Simulation summary

trigonal Co<sub>3</sub>PdNi<sub>2</sub> (11-20) surface (space group P3m1), 6.3 Å thin film by r²SCAN+rVV10 → total magnetic moment per atom 1.28 μB/atom
Pd3Ni4 (space group R3m), (11-20) surface, 3.9 Å film by PBEsol → total magnetic moment per atom 0.61 μB/atom
orthorhombic Mn<sub>6</sub>GeGa (space group Amm2) by MS-PBEl → total magnetic moment per atom 1.36 μB/atom
orthorhombic CrGa<sub>2</sub>Sb<sub>2</sub> (010) surface (space group Ibam), 11.7 Å thin film by TASK → total magnetic moment per atom 0.59 μB/atom
orthorhombic CaMnOS (100) surface (space group Cmc2<sub>1</sub>), 9.4 Å thin film by r2SCAN (remark: not the ground state) → total magnetic moment per atom 1.25 μB/atom
FeCo<sub>4</sub>, film with its surfaces parallel to the (0001) planes, approximately 8 Å thick, {111} in cubic notation by LDA (VWN) → total magnetic moment per atom 1.91 μB/atom
Mo4CoGaSe8 (space group F-43m) by r2SCAN → total magnetic moment per atom 0.14 μB/atom
hexagonal UPt<sub>3</sub> (0001) surface, 5.0 Å thin film by HSE06 → total magnetic moment per atom 0.52 μB/atom
SrMnSi, film with its surfaces parallel to the (100) planes, film thickness ~10 Å, plane indexed on the ordered lattice, La replacing the outermost Sr atoms by HSE06 → total magnetic moment per atom 0.86 μB/atom
Be3Mn4Si3O12S (space group P-43n) by TASK (remark: not the ground state) → total magnetic moment per atom 0.87 μB/atom
monoclinic Fe<sub>2</sub>Ir<sub>3</sub>RhPt<sub>3</sub> (space group Cm) by TM (remark: not the ground state) → total magnetic moment per atom 0.70 μB/atom
VPd3 (space group Pm-3m), (111) surface, 6.6 Å film by BEEF-vdW → total magnetic moment per atom 0.45 μB/atom
trigonal TlMnSbI<sub>6</sub> (11-20) surface (space group P312), 3.8 Å thin film by r²SCAN+rVV10 → total magnetic moment per atom 0.56 μB/atom
cubic CrMn<sub>2</sub>Si (110) surface (space group Fm-3m), 9.8 Å thin film by PBEsol (remark: doubtful) → total magnetic moment per atom 0.23 μB/atom
orthorhombic Cr<sub>3</sub>Pt<sub>2</sub>Au<sub>3</sub> (space group Cmmm) by LDA (remark: not the ground state) → total magnetic moment per atom 1.41 μB/atom
NiCu (space group R-3m), (10-11) surface, 6.4 Å film by LDA → total magnetic moment per atom 0.25 μB/atom